Computed values

Compound & Space group & Method & Interband ε2 at 3 eV & Interband ε2 at 5 eV \\
\hline
lanthanum rhodium germanide La₃Rh₂Ge₃ & Cmcm & r2SCAN & 12 & 8.4 \\